Calculated properties

* BCuHg2S4 [I-4, #82]: LDA direction-averaged hole mass m_h (harmonic mean) 0.178 m₀
* CuRbTe [P63/mmc, #194]: GGA-PBEsol elastic modulus C13 11.75 GPa, elastic modulus C33 40.17 GPa, elastic modulus C44 13.98 GPa, Poisson's ratio (Hill) 0.251, polycrystalline longitudinal sound velocity 3.384 km/s, speed of sound (shear waves, polycrystal) 1.950 km/s
* alpha-ThSi2-type lanthanum digermanide [I41/amd, #141], +1.5% [001] uniaxial strain: HSE06 (remark: doubtful) density of states N(E) averaged over approximately E_F ± 0.2 eV 0.280 states/eV per atom
* HfTiN2O [I4mm]: PBEsol+U V/N 15.9 Å³/atom
* CuInMgS4Zn [I-4, #82], shear strain of +4.5% between the [001] and [110] directions: r²SCAN (remark: without LO-TO splitting) maximum zone-center phonon frequency (no LO-TO splitting) 355 cm⁻¹
* Al4CdSSb4 [R3m, #160]: PET-OMat-S (machine-learned potential) elastic modulus C44 22.43 GPa, Poisson's ratio (Hill) 0.276, polycrystalline longitudinal sound velocity 4.436 km/s, speed of sound (shear waves, polycrystal) 2.469 km/s, Debye temperature (elastic) 265.1 K
* SrTl2O2 [R-3m]: rVV10 V/N 21.4 Å³/atom
* Cu2GaInSe4 [I-42m, #121]: r2SCANh calculated band gap 0.71 eV